Formula & Space group & experiment & Method & Remark & Result \\
\hline
monoclinic Ti2NiN3 & C2/m & - & r²SCAN & - & cell volume per atom 10.7 Å³/atom \\
TiVO2 & R-3m & - & GGA-PBE & - & calculated energy gap 0.00 eV \\
monoclinic FeNaKO3 & C2/m & - & the learned potential PET-OMATPES, at its own relaxed structure and not DFT's & - & MLIP-relaxed volume 11.65 Å³/atom; formation energy from a machine learning potential at its own optimized geometries -1.572 eV per atom; MLIP energy above competing phases (MLIP-relaxed structures) 89 meV atom⁻¹ \\
cubic TiSrBaGeO6 & F-43m & - & r²SCAN & - & cell volume per atom 11.9 Å³/atom \\
cubic K2CsSb & Fm-3m & - & r2SCAN+rVV10 & - & cell volume per atom 39.0 Å³/atom \\
cubic WBeO4 & F-43m & - & HSE & - & calculated lowest direct bandgap 6.62 eV \\
trigonal Al2NiCo2Fe & P-3m1 & - & r²SCAN & - & enthalpy of formation -0.47 eV per atom \\
orthorhombic RbCsO & Pmn2_1 & - & r²SCAN & - & calculated energy gap 1.76 eV \\
triclinic CrLi2O3 & P-1 & - & r2SCAN+U & - & ρ 3.24 g/cc; decomposition energy ΔEd (compound minus competing phases) 31 meV atom⁻¹ \\
cubic Re2Y2O7 & Fd-3m & - & r²SCAN & - & enthalpy of formation -2.63 eV per atom \\
tetragonal RaLi2Te2 & I4/mmm & - & GGA-PBE & - & enthalpy of formation -1.29 eV per atom \\
ZnMnO2 & Cm & - & r2SCAN+U & - & enthalpy of formation -1.83 eV per atom \\
Rb2S2 & Immm & Rb2S2 (phase not stated): density = 2.79 g/cm³ & HSEsol & - & calculated lowest direct bandgap 2.95 eV; ρ 2.71 g/cc; decomposition energy ΔEd (compound minus competing phases) 6 meV atom⁻¹ \\
orthorhombic CaRbAsO4 & Cmcm & - & r²SCAN & - & magnetic moment per atom 0.00 μB/atom \\
tetragonal Ir4Mg5Tm & P4/m & - & r²SCAN & 4f levels left out & calculated energy gap 0.00 eV \\
monoclinic TcUNa2O6 & P2_1/c & - & r2SCAN+U & - & ρ 6.37 g/cc; decomposition energy ΔEd (compound minus competing phases) 16 meV atom⁻¹ \\